DD-PBE0 run on peroxy linkage formed by self-trapped holes (charge state +2) in an amorphous oxide of Ga and Zn in the atomic ratio 5:1, on atoms within a few Å of an O site at the top of the valence band, originally bonded to Zn at 1.89 Å, Ga at 1.90 Å, Zn at 1.95 Å (remark: a learned potential made the glass; not checked against measurements, and a related check on crystals missed; a single hole may be bound too weakly; one site in one model) finished: effective correlation energy U = -0.78 eV
RPBE//r2SCAN+rVV10 run on Si0.5Ge0.5(100)-(2×1), with one H on each dimer atom, etch step (*Ge)2(*SiH)GeH + Cl2(g) → (*Ge)2GeHCl + *SiHCl (Cl2 breaking the Ge-Si dimer bond), 1.22 nm² cell (remark: r2SCAN+rVV10 missed its lab check on barriers; a lower path may exist; one random arrangement of the alloy) finished: activation barrier (from the adsorbed state) = 0.33 eV, transition-state energy (relative to the separated reactants) = 0.43 eV, reverse barrier = 2.84 eV, overall barrier (largest rise from any state to a later one) = 0.43 eV
TASK on r2SCAN geometries run on As-doped Ge (Fd-3m, 2.0×10²⁰ cm⁻³, 0.463 at.% substitutional As), neutral dopants arranged periodically, fixed undoped r2SCAN cell, without spin-orbit interaction, E_c evaluated at L (remark: not checked against measurements) finished: number of free electrons per dopant = 1
rev-vdW-DF2 run on reaction Al(MeCp)Cl* → Al(MeCp)* + Cl* on Al/Sc-terminated Al3Sc(111) (remark: this method puts whole depositions too far uphill) finished: reaction energy (each species adsorbed separately) = -0.15 eV
GGA-PBEsol run on TaC (tantalum carbide) (Fm-3m, #225), random distribution of Ru on the Ta sublattice, 24% of Ta sites, equivalent to 12.0 per 100 total lattice sites finished: root-mean-square displacement of the atoms from their lattice sites = 0.11 Å, largest principal strain against the perfect crystal at equal volume (in any cell, uncertain by up to 2 points) = 0.5 %
r²SCAN run on non-crystalline In–Ga–Zn oxide with [In]:[Ga]:[Zn] = 1:2:1, Ga atom (bonded to 4 O; 3.93 Å from the defect) at interstitial H (charge -1; as H on metal; nearest metals Zn at 1.7 Å, In at 2.0 Å, In at 2.6 Å, Zn at 3.0 Å and Ga at 3.1 Å) (remark: such values missed their lab check; a learned potential made the glass; usually not the lowest form at this charge) finished: quadrupole coupling C_Q of ⁷¹Ga = 20.5 MHz, field-gradient asymmetry η = 0.35
r2SCAN+rVV10 run on porous organosilicate glass (SiCOH) with two methyl groups to three Si (modelled as Si27C18O45H54), one CH4 molecule, at one cell's lowest site, centred 2.9 Å from the nearest atom of the undisturbed glass, closest contacts H to H 2.53 Å and H to H 2.56 Å, at rest (remark: the glass is a bond-switching model) finished: Bader charge of the molecule = -0.01 e, longest bond length in the molecule = 1.093 Å, largest displacement of an atom of the glass = 0.17 Å, strain energy of the glass = 0.00 eV
r²SCAN run on H interstitial in amorphous In-Ga-Zn-O (In:Ga:Zn = 1:3:6), q = +1, hydroxyl site: O coordinated by Zn (1.94 Å), Zn (2.01 Å), Zn (2.15 Å), next O 1.77 Å away from H (remark: a learned potential made the glass; this method's wavenumbers just missed their lab check) finished: harmonic O-H stretch wavenumber = 3162 cm-1, O-H bond length = 0.994 Å, Bader charge of H = 0.62 e